We ran optB88-vdW//rev-vdW-DF2 on the reaction Ru(cymene)* → Ru(cyclo[C(CH(CH3)2)CHCHC(CH2)CHCH])* + H* on Ru(0001) (cymene: p-cymene) (remark: this method puts whole depositions too far uphill) and found that its reaction energy (each species adsorbed separately) is -0.20 eV.